1. gaseous Ta(SH)2⁺, singlet, rearranged, cation of: bis(sulfanyl)tantalum: ωB97X-D3(BJ) E_ZPE 0.502 eV, lowest normal-mode frequency (harmonic) 157 cm⁻¹, highest ν_harm 2638 cm⁻¹
2. a vacancy of S beside a vacancy of S in the same plane in free-standing monolayer GaS: r²SCAN+rVV10 (remark: such values missed their lab check) charge-state transition level (2+/+) referenced to the VBM -0.30 eV, charge-state transition level (2+/+) under the CBM 3.10 eV, CTL (+2/+1) w.r.t. vacuum -6.79 eV, charge-state transition level (+/0) referenced to the VBM 0.32 eV, charge-state transition level (+/0) under the CBM 2.49 eV, CTL (+1/0) w.r.t. vacuum -6.18 eV
3. dissociation of adsorbed N₂H₄ into 2 adsorbed NH₂ on Rh(111) with 4.0 preadsorbed NH per nm², 1.01 nm² cell: harmonic transition-state theory on RPBE//rev-vdW-DF2 log10(kf/s⁻¹) at 200 °C 6.3, log10(kf/s⁻¹) at 300 °C 7.3, log10(kf/s⁻¹) at 400 °C 8.1, common logarithm of the rate constant of the back reaction in s⁻¹ per site, at 300 °C and unit coverages 0.1
4. amorphous SiCN:H with a hydrogen content of 39 at.% (simulation cell Si₃₆N₂₂C₂₈H₅₄), reaction Si-N + HF → Si-F + H-N of one molecule with one Si-N bond, at one 1.76 Å bond picked for a low transition state, with the attacked Si bonded to 1 H, 1 N and 2 C, and the leaving N to 3 Si at angles of 106° and 117° to the bond: PBE0-D3(BJ) on r²SCAN+rVV10 geometries (remark: barely checked against measurements; the glass is a bond-switching model; probably about 0.2 eV too low, to judge by coupled cluster on molecules; the highest of 2 saddles) relative TS energy ΔETS (w.r.t. the gas-phase reactant and guest-free glass) -0.04 eV, ETS − E(lowest state of the molecule beside the bond) 0.34 eV
5. the gas-phase dissociative ionization e⁻ + AlH2(SiMe3) → AlH(SiMe3) + H⁺ + 2 e⁻: CCSD(T)//ωB97X-D3(BJ) (remark: not checked against measurements) Eth (thermochemical, 0 K) 17.09 eV
6. gaseous RhCl3, name: rhodium trichloride: binary-encounter-Bethe (BEB) theory on Hartree-Fock orbitals with an ωB97M-V threshold (remark: not checked against measurements; Hartree-Fock's electronic state may differ from DFT's; a ground state's spin is unsure) total electron-impact ionization cross section Q_ion(12 eV) 0.390 Å², total electron-impact ionization cross section Q_ion(15 eV) 1.80 Å², total electron-impact ionization cross section Q_ion(20 eV) 5.03 Å², total electron-impact ionization cross section Q_ion(30 eV) 9.36 Å², total electron-impact ionization cross section Q_ion(50 eV) 13.0 Å², total electron-impact ionization cross section Q_ion(70 eV) 13.7 Å²
7. low-density amorphous InGaZnO₄ (5.53 g/cm³), In atom (bonded to 6 O at 2.04 to 2.61 Å), defect-free, quenched sample 7: r²SCAN with semicore states (remark: such values missed their lab check, which had only other elements; a learned potential made the glass) ¹¹⁵In NQCC (C_Q) 189 MHz
8. OH-covered monoclinic HfO₂(-111) (2.3 terminal OH nm⁻², 2.3 bridging OH nm⁻²), band of the Hf-O stretch of O bonded to two Hf (mixed with the skeletal bend at Hf bonded to two Cl and two O; one mode per cell) at the reacting site after the step O-H* + O-HfCl3* → (O)2HfCl2* + HCl (earlier: HfCl4 binds at O-H and loses Cl as HCl), 1.3 nm² cell: r²SCAN+rVV10 (remark: the product may have lower forms) mean internuclear distance r of the bonds taking part in the stretch 2.028 Å, Cartesian harmonic force constant k coupling the two atoms along their bond 11.0 eV/Å²
9. dimerized Ge(100)-(2×1) slab with one Ge–OH and one Ge–H bond per dimer (all Ge–OH on the same side of the row), band of the antisymmetric deformation of CH3 bonded to C (mixed with the scissor of CH2 bonded to C and N; 6 modes per cell) at the reacting site after the step O-H* + Hf(NEtMe)4 → O-Hf(NEtMe)3* + HNEtMe, 1.3 nm² cell: rev-vdW-DF2 (remark: not checked against measurements; the product may have lower forms) infrared intensity per cell for polarization perpendicular to the surface 6.3 km/mol
10. c-indium oxide, Cu_In, charge 0, spin 1, on the In site with 6 O at a mean 2.18 Å, about S6 symmetry, nucleus: O with 1 Cu at 2.06 Å and 3 In at 2.16 to 2.22 Å, 2.06 Å from the atom with the most spin, mean of 6 alike: HSE06 hybrid DFT ¹⁷O A-tensor eigenvalue of smallest magnitude -10.7 MHz, oxygen-17 hyperfine interaction tensor eigenvalue with the middle absolute value -10.8 MHz, largest-magnitude principal value of the ¹⁷O hyperfine tensor -49.8 MHz, core contribution to the ¹⁷O Fermi contact term 10.7 MHz
11. substrate-free Hf₀.₅Zr₀.₅O₂ film 8 cation layers thick, cut parallel to the (100) plane of the tetragonal P42/nmc crystal, indexed on a 3.6 × 3.6 × 5.2 Å cell, Hf and Zr in alternate planes, with 2 × (O replaced by 2 F) on each face per 37 Å² cell: PBEsol on r²SCAN+rVV10 geometries (remark: not checked against measurements; it may have no barrier to the lower form; only metastable) E_surf (mean of both faces, relative to the crystal and free HF and H2O at 0 K) -0.4 J m-2, E_form referenced to monoclinic P21/c bulk and free molecular HF and H₂O at 0 K -6.0 meV per cation, absolute vacuum-level difference between the two surfaces 0.00 eV
12. Li₂MgIn intermetallic in Fm-3m, cubic, averaged over orientations, single crystal with fully diffuse surfaces: PBEsol + a Boltzmann size-effect model (remark: not checked against measurements; its bulk resistivity comes from a calculation that missed its lab check) square-wire resistivity at 295 K and 5 nm linewidth 31.4 uOhm cm, square-wire resistivity at 295 K and 10 nm linewidth 20.1 uOhm cm, square-wire resistivity at 295 K and 20 nm linewidth 14.3 uOhm cm, square-wire resistivity at 295 K and 50 nm linewidth 11.0 uOhm cm
13. fluorine incorporated in place of oxygen in an amorphous oxide of In, Ga and Zn in the atomic ratio 3:2:1, charge -1, as a fluoride ion, with two electrons trapped near it, with F bonded to Zn at 1.97 Å, Ga at 2.10 Å: r2SCAN meta-GGA (remark: a learned potential made the glass) highest harmonic wavenumber of the defect with the host atoms frozen 441 cm⁻¹, net atomic charge of that F from Bader analysis -0.83 e
14. AlH₃Cl* on Cu(111): rev-vdW-DF2 (remark: some starts fell apart, so it may be short-lived) shortest Al–Cu bond length between adsorbate and surface 2.55 Å, shortest H–Cu bond length between adsorbate and surface 1.62 Å, r(Al–Cl) within the adsorbate 2.11 Å, largest Al-H bond length inside the adsorbate 1.75 Å
15. CH₃O* dissociation to CH₃* + O* at the (321) surface of molybdenum: harmonic transition-state theory on optB88-vdW//rev-vdW-DF2 (remark: the same calculation in rev-vdW-DF2 missed its lab check on barriers) log10(kf/s⁻¹) at 200 °C 0.2, log10(kf/s⁻¹) at 300 °C 2.4, log10(kf/s⁻¹) at 400 °C 4.1, common logarithm of the rate constant of the back reaction in s⁻¹ per site, at 300 °C and unit coverages -9.7
16. an isolated pair of neutral Co and Lu atoms, lowest electronic state found, relative to the separate atoms: scalar-relativistic Hartree-Fock (remark: not checked against measurements) V(r = 0.3 Å) 10468.7 eV, V(r = 0.35 Å) 6928.8 eV, V(r = 0.4 Å) 4665.0 eV, V(r = 0.45 Å) 3227.3 eV, V(r = 0.5 Å) 2297.8 eV, V(r = 0.6 Å) 1230.7 eV